Calculated properties

Crystal; Space group; System; Functional; Remark; Result
fluorine incorporated in place of oxygen in an amorphous oxide of In, Ga and Zn in the atomic ratio 5:1:6; -; threefold O site in the pristine host with Ga at 1.82 Å and In at 2.15 and 2.16 Å, EF = EC, ½F2 and ½O2 as references; DD-PBE0; "a learned potential made the glass; not checked against measurements; one site in one model; may include the glass's own relaxation"; "ΔEf (charge +1) -0.65 eV; ΔEf (charge -1) 1.49 eV"
hcp Ru(10-11) with a flat, clean surface; -; cut with its top layer 1.71 Å above the next, primitive surface cell; r2SCAN; not checked against measurements; fraction of electrons undergoing interband reflection 0.50
SiO2; No. 152; α-quartz structure, uniaxial tension along [2-1-10], all other stress components relaxed; r2SCAN; "not checked against measurements; approximate; only a few wavevectors were tested"; "true stress at the onset of the first instability (soft phonon mode) 44.5 GPa; relative elongation ΔL/L0 at the first loss of stability 32.5 %"
NbSi2; P6222; 0.2 at.% excess Si; RPBE + dilute-defect thermodynamics; the same calculation in r2SCAN missed its lab check on diffusion in compounds; "Q_eff (Si vacancy, ∥ c, 300 °C), formation plus migration 3.99 eV; Q_eff ∥ c (300 °C, Nb antisite-vacancy pair, formation + migration) 9.68 eV; effective activation energy of Nb interstitial diffusion along the c axis at 300 °C (formation + migration) 8.59 eV; effective activation energy of Si interstitial diffusion along the c axis at 300 °C (formation + migration) 2.68 eV"
amorphous Al2O3 with 7.2×10¹⁴ OH/cm²; -; bis(cyclopentadienyl)ruthenium adsorbed, 1.11 nm² of surface per supercell; transition-state theory on optB88-vdW//r2SCAN+rVV10; "not checked against measurements; one patch of a glass that a learned potential made; the slab has a lower form"; "Arrhenius desorption activation energy of the intact molecule at 250 °C 0.91 eV; decadic logarithm of the molecular desorption rate constant in s⁻¹ at 150 °C 5.5; decadic logarithm of the molecular desorption rate constant in s⁻¹ at 250 °C 7.6; decadic logarithm of the molecular desorption rate constant in s⁻¹ at 350 °C 9.0; decadic logarithm of the molecular desorption rate constant in s⁻¹ at 450 °C 10.0"
YF3 (010); -; reaction Y(CH3)* + F* + CH4(g) → Y(CH3)2* + HF(g) at a top Y atom (originally bonded to 8 F), periodic surface cell, 1.66 nm² in area; ωB97M-V//r2SCAN+rVV10; not checked against measurements; reaction energy of the ligand uptake step 2.95 eV
the reaction Al(CH3)3* → Al(CH3)2* + CH3* on Al-terminated RuAl(100) precovered with 2.5 acac per nm²; -; 1.61 nm² cell, acac: acetylacetonate; rev-vdW-DF2; this method missed its lab check on clean surfaces' barriers; "intrinsic activation energy of the surface step, from the adsorbed reactant 1.48 eV; energy of the activated complex relative to the reactant in the gas phase 0.00 eV"
nitrogen incorporated in place of oxygen in an amorphous oxide of In, Ga and Zn in the atomic ratio 1:4:1; -; at an O position whose bonds measured 1.81 and 1.87 Å to Ga and 1.94 Å to Zn before the defect was introduced; HSE06; "a learned potential made the glass; not checked against measurements, and a related check on crystals missed; a single hole may be bound too weakly; one site in one model"; "(0/+) level's depth below the conduction band minimum 1.21 eV; (-/0) level's depth below the conduction band minimum 1.07 eV; (0/+) level relative to the valence band maximum 1.81 eV; (-/0) level relative to the valence band maximum 1.95 eV"
bare Mo(110); -; F atom (bonded to 2 Mo of the surface) of the adsorbed product of the step WF5* → WF4* + F* (earlier: WF6 dissociates at its bond to F), coverage 0.89 per nm²; PBEsol ΔSCF on r2SCAN+rVV10 geometries; "its lab check passed, but had no case like this; the product may have lower forms"; F 1s core-level binding energy (CLBE, Fermi-level reference, aligned to one measured peak) 684.24 eV
gas-phase reaction MoO2I2 → MoOI2 + O; -; -; CCSD(T)//PBE0-D3(BJ); not checked against measurements; reaction enthalpy ΔrH at T = 298 K 585.9 kJ/mol
Ru2Si; No. 62; Si_Ru, Ru site, Wyckoff 4c, nearest neighbor Si, dNN = 2.45 Å; r2SCAN; -; "point-defect relaxation volume from a 192-site supercell calculation -0.3 Å³; nearest defect atom–Ru distance 2.50 Å; off-center displacement of the Si defect atom 0.23 Å; net atomic charge of the Si defect atom from Bader analysis 0.50 e"
reaction Pt(acac)2* + H* → Pt(acac)* + Hacac* on Si-terminated PtSi(011) (axes b < a < c); -; Hacac: acetylacetone (enol), acac: acetylacetonate; rev-vdW-DF2; "a much lower path may exist; DFT didn't follow the whole path"; "transition-state Pt–O bond length for the bond being broken 2.03 Å; O-H bond length in the transition state (forming bond) 2.60 Å; magnitude of the imaginary frequency at the transition state in the rigid-slab approximation 132 cm-1; Q_ads^TS (Bader, net) -0.44 e; ΔE_ZPE‡ for the forward reaction -0.06 eV"
amorphous InGaZnO_x (In/Ga/Zn molar ratio 2/1/1); -; "O atom (neighbours Ga at 1.86 Å (which has 4 O), Ga at 1.90 Å (4 O), In at 2.26 Å (6 O); 2.5 Å from the defect) at interstitial H (charge -1; as H on metal; nearest metals Ga at 1.7 Å, Ga at 1.7 Å, Ga at 2.8 Å, Ga at 3.1 Å and Zn at 3.3 Å)"; HSE06 on r2SCAN geometries; "such values missed their lab check; a learned potential made the glass; usually not the lowest form at this charge"; "C_Q(¹⁷O) 4.82 MHz; ηQ 0.29"
formation of 2 NH2* from N2H4* on Rh(111) at a precoverage of 4.0 NH nm⁻²; -; slab area 1.01 × 10⁻¹⁴ cm² per cell; RPBE//rev-vdW-DF2; -; "intrinsic activation energy of the surface step, from the adsorbed reactant 0.65 eV; reverse activation energy relative to the separately adsorbed products 1.52 eV; ΔETS relative to the clean surface (gas-phase reference for both) 0.50 eV"
Pd(111) slab with a single Cl-for-Pd substitution at 4.5 Å depth; -; -; RPBE on rescaled rev-vdW-DF2 geometries; the same calculation in rev-vdW-DF2 missed its lab check on pure metals; E_sub (Cl from HCl(g) − ½H2(g), Pd to Pd(s)) 2.55 eV
TaN; No. 187; WC-type phase, hydrostatically compressed to 8 GPa, then sheared along [1-100] on (0001), other stresses kept at their preload values, stress and strain measured from the preloaded state; r2SCAN; -; "strain enthalpy at 17.5% shear strain 229.5 meV per atom; strain enthalpy at 19.2% shear strain 263.7 meV per atom; strain enthalpy at 21% shear strain 296.2 meV per atom"
gaseous Si(O)H(OH); -; name: hydrido(hydroxo)oxosilicon; binary-encounter-Bethe (BEB) theory on Hartree-Fock orbitals with an ωB97M-V threshold; not checked against measurements; "maximum total electron ionization cross section σ_max 6.35 Å²; electron energy at the peak of the ionisation cross section 85 eV"
the gas-phase dissociation SiO(OH) → SiO + OH; -; -; PBE0-D3(BJ)//ωB97X-D3(BJ); not checked against measurements; BDE at 0 K 2.71 eV
WOBr4(ads) → WOBr3(ads) + Br(ads) on the W(110) surface; -; -; rev-vdW-DF2; "this method missed its lab check; no saddle, as the path falls straight to the products; a reactant or product has no intact minimum"; top of the proposed energy profile, with the gas-phase reactant as the zero of energy -5.42 eV
Si(111) with one F bonded to every outermost Si atom; -; "etch step (*Si)2SiF2 + F(g) → (*Si)SiF3 + *Si• (F• breaking the Si-Si back bond; once the site has reacted with 1 F2), periodic surface cell, 1.15 nm² in area"; r2SCAN+rVV10; "this method missed its lab check on barriers; an adsorbed atom starts beneath the surface; no saddle was found; semilocal DFT tends to lower or remove radicals' barriers; the path was followed in a higher electronic state"; forward activation energy, relative to the initial state (IS) 0.00 eV
a-InGaZnO4 (cooling rate 270 K/ps); -; O atom (bonded to 1 In, 1 Ga and 2 Zn at 1.93 to 2.19 Å), quenched structure 1, no defects; LAK on r2SCAN geometries; "such values missed their lab check; a learned potential made the glass"; C_Q(¹⁷O) 1.13 MHz
amorphous In2O3; -; In atom (bonded to 7 O at 2.18 to 2.42 Å), quenched structure 1, no defects; LAK on r2SCAN geometries; "such values missed their lab check, which had only other elements; a learned potential made the glass"; QCC C_Q for In-115 -142 MHz
amorphous In-Ga-Zn oxide (In:Ga:Zn = 2:2:1); -; "In atom (bonded to 5 O; to 4 O without the defect; 3.22 Å from the defect) at interstitial H (charge +1; as a hydroxyl; nearest metals Ga at 2.4 Å, In at 2.5 Å, Ga at 2.7 Å, Ga at 2.8 Å and In at 3.2 Å)"; HSE06 on r2SCAN geometries; "such values missed their lab check, which had only other elements; a learned potential made the glass"; QCC C_Q for In-115 -304 MHz
Al/F co-substituted tetragonal Hf0.5Zr0.5O2 of space group P42/nmc, with Al on 12.5% of cation sites and F on 6.25% of anion sites; -; σ = 0, single SQS configuration, Hf14Zr14Al4O60F4; PBEsol; "the same calculation in r2SCAN+rVV10 missed its lab check; the tetragonal cell is distorted, and is tetragonal only on average"; "average clamped static dielectric constant 35.8; lowest principal low-frequency permittivity at constant strain, electronic plus ionic 19.5; middle principal static relative permittivity at fixed strain 41.4; greatest principal value of the static relative permittivity tensor at zero strain change 46.4"